With SevenNet-0 (machine-learned potential), we obtain for neutral v$_\text{W}$ in TiW (space group Pm$\bar{3}$m) (supercell of 32 atoms, under tungsten-rich conditions) a formation energy of 2.6 eV. Calculations on neutral v$_\text{Mo}$ in a sheet of MoSe$_{4}$W (vs. pure elements, 36 atoms/cell) with DFT (PBEsol) yield a formation energy of 6.1 eV.